DFT results

Q: What does harmonic transition-state theory on rev-vdW-DF2 give for the elementary step SiH2SiH2_ad → 2 SiH2_ad on Si-terminated TaSi2(10-12) (remark: this method missed its lab check on barriers)?
A: The log₁₀(k_−1/s⁻¹), reverse step, per site with θ = 1 for each reacting adsorbate, T = 300 °C is 8.8.

Q: What does r2SCAN+rVV10 give for the reaction Ga* + 3 F* + 2 H(Me2amd)(g) → Ga vacancy + GaF(Me2amd)2(g) + 2 HF(g) (Me2amd = N,N'-dimethylacetamidinate) at a top Ga atom (originally bonded to 5 F) on 5-fold site on the GaF3(01-12) surface (2.01 nm² surface cell) (remark: this method missed its lab check on which materials etch)?
A: The overall reaction energy per removed atom is 4.28 eV.

Q: What does HSE06 give for interstitial B in a stack of orthorhombic Hf0.5Zr0.5O2 between TiN(111) electrodes with 5.6 more O per nm² (1.6 Å from the electrode's outer plane at interface 1, 6.3×10¹³ per cm²) (remark: one site in one model; the defect moves or rebonds away from this site; run without spin; not checked against measurements)?
A: The formation energy at the electrode's Fermi level (against α-rhombohedral B) is 0.83 eV.

Q: What does PBEsol ΔSCF on r2SCAN+rVV10 geometries give for a C atom (bonded to 3 H and C) of intact adsorbed Si(nPr)Cl3 on hydroxylated m-HfO2(-111) slab with 2.3 singly coordinated and 2.3 bridge-bonded OH groups per nm² of surface (surface coverage 0.76 nm⁻²) (remark: its lab check passed, but had no case like this; at best metastable, as a reacted form is lower)?
A: The C 1s BE (vs. E_vac of the adsorbate-free surface, one-point calibration to experiment) is 289.92 eV.

Task: estimate the HSE06 ΔSCF on r2SCAN+rVV10 geometries result for a C atom (bonded to H and 2 C; one of 5 alike) of intact adsorbed benzaldehyde on dried amorphous SiO2, with strained, exposed Si and 1.4 free OH per nm² (coverage 0.69 per nm²) (remark: its lab check passed, but had no case like this; one small patch, and a learned potential made the glass; the surface is metastable, as it has a lower form; at best metastable, as a reacted form is lower; less sure, as electrons probably drifted into a level that the hole pulls down).
Answer: C 1s BE (vs. E_vac of the adsorbate-free surface, one-point calibration to experiment) 291.33 eV

Task: estimate the rev-vdW-DF2 result for SiI2_ad → SiI_ad + I_ad on IrSi (011) (Si-terminated, axes b < a < c).
Answer: stretched Si-I bond length in the TS geometry (bond breaking) 3.04 Å, imaginary frequency of the transition state (magnitude, rigid slab) 25 cm-1, net Bader charge on the adsorbate in the activated complex 0.34 e and zero-point energy contribution to the forward activation barrier -0.02 eV

Q: What does HSE06 ΔSCF on r2SCAN+rVV10 geometries give for a surface O atom (bonded to H and 2 Zn; accepting an H bond from O; 0.2 Å above the adsorbate-free surface's top heavy atom) beside the adsorbed product of the step O-H* + InMe3 → O-InMe2* + CH4 on hydroxylated wurtzite ZnO(0001) with a bridging OH density of 5.6 × 10¹⁴ cm⁻² (surface coverage 0.92 nm⁻²) (remark: its lab check passed, but had no case like this; the slab has an unscreened polarization field; the slab's own field lowers the top's lines by roughly 0.2 eV against the substrate's; the product may have lower forms)?
A: The O 1s BE (vs. E_vac of the adsorbate-free surface, one-point calibration to experiment) is 534.42 eV and the XPS chemical shift of O 1s from the substrate component is 1.30 eV.

Q: What does HSE06 on r2SCAN geometries give for an O atom (bonded to 1 In and 2 Ga; 3.66 Å from the defect) at an O vacancy (charge 0; the missing O was bonded to 3 In; nearest metals In at 1.8 Å, In at 2.0 Å, In at 2.0 Å, Ga at 3.2 Å and In at 3.6 Å) in a-InGaO (In:Ga = 1:1) (remark: such values missed their lab check; a learned potential made the glass)?
A: The ¹⁷O QCC (C_Q) is 5.05 MHz.

Q: What does ωB97M-V/SMD//B3LYP-D4 give for the reaction in which H2SO4 cleaves the B–O bond of the borosilicate glass model fragment B(OH)2-OSi(OH)3 in an aqueous medium (explicit solvation by 3 extra waters, 1 molar etchant in preassociated form, associative channel) (remark: this method missed its lab check)?
A: The electronic energy of the post-reactive complex measured from the reactants at infinite separation is -32.9 kJ/mol.

Q: What does ωB97M-V//ωB97X-D3(BJ) give for the gas-phase dissociation Cu(O2CH)⁺ → Cu⁺ + O2CH (remark: not checked against measurements; the double hybrid and the other functionals disagree)?
A: The dissociation energy at 0 K is 2.39 eV.

Q: What does r2SCAN+rVV10 on rescaled rev-vdW-DF2 geometries give for the Zn_Ti defect 1.8 Å beneath the Si-terminated (111) surface of C54-TiSi2 (off-site relaxation of Zn, indices for a cell with a < b < c) (remark: the same calculation in rev-vdW-DF2 missed its lab check on pure metals; the clean surface is partly reconstructed)?
A: The substitution energy of Zn for Ti relative to bulk Zn and bulk Ti is 2.68 eV and the energy of segregation from the corresponding site 4.7 Å deep to this site (negative if favorable) is -0.95 eV.

Q: What does r2SCAN+rVV10 give for a freestanding (0001)-oriented α-Al2O3 (corundum structure, R-3c) film 6 cation layers thick (Miller indices referred to a 4.8 × 4.8 × 13.0 Å cell, clean surface) (remark: this method missed its lab check)?
A: The cation interlayer relaxation Δd_1,2 vs. bulk (counted from the surface inward, top and bottom averaged) is -20.5 %, the cation interlayer relaxation Δd_2,3 vs. bulk (counted from the surface inward, top and bottom averaged) is 3.0 % and the cation interlayer relaxation Δd_3,4 vs. bulk (counted from the surface inward, top and bottom averaged) is 1.3 %.

Task: estimate the HSE06 result for two H trapped at one O vacancy in amorphous Ga–Zn–O with an Ga:Zn cation ratio of 1:5 (remark: a learned potential made the glass; not checked against measurements).
Answer: standard deviation over sites of the reaction energy per H for filling the vacancy from H2 gas, charge state 0 empty and 0 filled, Fermi level at the CBM 0.30 eV and standard deviation over sites of the reaction energy per H for filling the vacancy from H2 gas, charge state +2 empty and 0 filled, Fermi level at the CBM 0.39 eV

Task: estimate the r2SCAN+rVV10 result for Y,Ti-codoped polar orthorhombic (Pca2_1) HfO2 with Y on 6.25% and Ti on 3.12% of the cation sites and compensating vacancies on 1.56% of the O sites (cell and ions relaxed to zero stress, single Hf29Y2TiO63 SQS cell, single-domain state, 1 along the long axis, 3 along P measured from the fluorite phase) (remark: not checked against measurements).
Answer: elastic tensor component C44 88 GPa, elastic tensor component C55 85 GPa and elastic tensor component C66 125 GPa

Task: estimate the ωB97X-D3(BJ) result for an intermediate of the gas-phase reaction HCl + Si(NH2)4 → NH3 + SiCl(NH2)3 (singlet, whose only reacting bonds are the old Si-N and the new H-N; second reactant: a molecular model of an amino group; surface modeled: silicon nitride).
Answer: entropy difference ΔS vs. free reactants (298 K, 1 bar) -131.3 J/(mol K) and q_Hirshfeld (first reactant fragment) -0.41 e

Task: estimate the HSE06 at r2SCAN's lattice result for H at an interstitial site next to an O self-interstitial in InGaZnO4 [P2/m] (Ga and Zn ordered in rows, charge +1, C1 symmetry, local vibrational mode: the 2nd highest of 4, a bend or wag of H across its bond to O).
Answer: harmonic frequency 1043 cm-1

Q: What does r²SCAN give for an isolated 4.04 nm thick (110) slab of W [Im-3m] (18-layer slab) (remark: this method missed its lab check on elements' work functions)?
A: The electron work function is 4.86 eV.

Q: What does r2SCAN-D4//ωB97X-D3(BJ) give for the gas-phase dissociative electron attachment e⁻ + SnH2Me → SnH2 + CH3⁻ (remark: not checked against measurements)?
A: The thermodynamic threshold (T = 0 K) is 1.83 eV.

Task: estimate the PBEsol + Boltzmann transport with a constant mean free path result for Bi2PdO4 [I4cm] (r²SCAN geometry) (remark: the same calculation in r2SCAN missed its lab check; it has a gap, or nearly one, in some functional, so may be no metal).
Answer: nH(295 K) from the magnitude of the mean Hall coefficient 1.05 ×10²² cm⁻³ and Hall mobility at 295 K normalized to a 1 nm mean free path 1.12 cm²/(V s)

Task: estimate the rev-vdW-DF2 on r2SCAN+rVV10 geometries result for the reaction Si-C + H2 → Si-H + H-C of one molecule with one Si-C bond in amorphous silicon oxycarbide with 9% C and no H (modelled as Si42C10O64) (at one 1.92 Å bond picked as typical, with the attacked Si bonded to 2 O and 2 C, and the leaving C to 4 Si at angles of 100°, 110° and 113° to the bond) (remark: not checked against measurements; the glass is a bond-switching model).
Answer: energy of the pre-reaction complex relative to the gas-phase molecule and the bare glass 1.51 eV

Q: What does rev-vdW-DF2 give for the surface reaction between Al(CH3)2* and MoF5* giving Al(CH3)2F* and MoF4* on molybdenum (110) (remark: this method missed its lab check; only an estimate, as no saddle converged; the top lies below the separated reactants or products)?
A: The energy barrier measured from the isolated adsorbed reactants is -0.01 eV.

Task: estimate the r2SCAN+rVV10 result for initially bare GaN(10-10), after adsorbing 3.0 HF per nm² (0.99 nm² cell).
Answer: E_vac(modified) − E_vac(unmodified), each relative to the potential deep in the slab 1.16 eV

Q: What does r2SCAN + a Boltzmann size-effect model give for OsAl [Pm-3m] (single-crystalline, (001) top surface, I ∥ [100], specularity parameter p = 0 at all surfaces) (remark: not checked against measurements; its bulk resistivity comes from a calculation that missed its lab check)?
A: The resistivity of a 5 nm wide square wire at 295 K is 13.8 μΩ·cm, the resistivity of a 10 nm wide square wire at 295 K is 10.1 μΩ·cm and the resistivity of a 20 nm wide square wire at 295 K is 8.17 μΩ·cm.

Task: estimate the ωB97X-D3(BJ) result for the gas-phase insertion Si(CH3)3(N(CH3)2) + SiH2 → CH3N(CH3)Si(CH3)2SiH2CH3.
Answer: activation entropy at 298 K and 1 bar relative to the separated reactants on the singlet surface -188.3 J/(mol K) and zero-point energy correction to the activation enthalpy from separated reactants (singlet pathway) 14.7 kJ/mol

Task: estimate the r2SCAN+SOC result for TaGa3 [I4/mmm] (r2SCAN structure).
Answer: ρ₀λ product along a (constant mean free path approximation) 56.4 ×10⁻¹⁶ Ω m², ρλ along the c axis at constant λ 54.8 ×10⁻¹⁶ Ω m² and ratio λ/⟨σ⟩ of mean free path to direction-averaged conductivity (constant λ) 55.9 ×10⁻¹⁶ Ω m²

Q: What does PBEsol give for rutile-type TiO2 with 1 substitutional Sr on the Ti sublattice and 1 vacancy on the O sublattice per 8-formula-unit cell (lowest-energy configuration found, relaxed at zero stress, space group Cm, ideal rutile axes a ≤ b, single domain, clamped, 0 K) (remark: the same calculation in r2SCAN+rVV10 missed its lab check; a very soft mode makes the permittivity uncertain along one axis; undoped rutile TiO2 comes out much too soft)?
A: The directionally averaged static relative permittivity εr is 29.7, the static relative permittivity along the a axis is 30.2, the static κ along the b axis is 30.2 and the static εr along c is 28.5.

Task: estimate the B2GP-PLYP-D3(BJ)//ωB97X-D3(BJ) result for the gas-phase ion-pair formation e⁻ + InMe3(PMe3) → InMe2(PMe3)⁺ + CH3⁻ + e⁻ (remark: not checked against measurements).
Answer: thermodynamic threshold (T = 0 K) 7.52 eV

Task: estimate the r²SCAN result for a Si dangling bond (backed by three Si) with added NH2 near the interface of HfO2 on Si(001) (0.6 Å into the silicon from its upper (001) interface with HfO2 (interface 1)) (remark: one site in one model; the site was built around H, so may be tight; a lower structure may be missing; the passivant also bonds to other atoms; not checked against measurements).
Answer: passivation reaction energy (negative if exothermic) exchanging atoms with N2 molecules and H2 molecules (Fermi level at mid-gap of Si) -1.75 eV and reaction energy ΔE of defect + NH3 → passivated defect + 1/2 H2 (Fermi level at Si midgap, negative when exothermic) -0.76 eV

Task: estimate the r2SCAN ΔSCF on HSE06+D3(BJ) geometries result for the mean line of the regular W atoms inside the monolayer WSe2 in a stack of amorphous Al2O3 film on a monolayer of WSe2 (remark: one small model of the interface).
Answer: core-level W 4f7/2 binding energy (from the valence band maximum of monolayer WSe2, calibrated to one measured line) 31.59 eV

Task: estimate the r²SCAN result for oxygen vacancy near the a-SiO2/a-InGaZnO4 interface (model 2) (3.2 Å into the amorphous InGaZnO4 from interface 1, total charge +1, reaction: H in the O vacancy → the vacancy + H on a nearby anion) (remark: one path at one site in one model; not checked against measurements).
Answer: barrier for the forward reaction 1.38 eV, reverse activation energy 0.47 eV and reaction energy, ΔE 0.91 eV

Task: estimate the r²SCAN result for a Ga atom (bonded to 6 O; to 4 O without the defect; 3.55 Å from the defect) at an O vacancy holding one H (charge +1; as H on metal; the missing O was bonded to 3 Ga; nearest metals Ga at 1.7 Å, Ga at 1.8 Å, Ga at 2.4 Å, Ga at 3.0 Å and Ga at 3.1 Å) in amorphous Ga2O3 (remark: not checked against measurements; a learned potential made the glass; includes a lasting rearrangement of the glass; without the cell's charged background, about 0.2 eV higher per unit of positive charge; with the core hole its sign may differ).
Answer: Ga 1s XPS binding energy shift (initial-state approximation) referenced to the mean of all Ga sites in the defect-free film -0.38 eV and initial-state ΔBE(Ga 1s) vs. the same atom without the defect -0.05 eV

Task: estimate the PBEsol result for Ti-doped monoclinic HfO2 (P21/c) with 6.25% of cation sites substituted (polar-phase (111) in-plane lattice, ε∥ = +2%, this phase in its lowest-energy epitaxial orientation, single quasirandom Hf30Ti2O64 supercell) (remark: not checked against measurements).
Answer: energy difference from the polar Pca2_1 film, E − E_film(Pca2_1) -21.4 meV per formula unit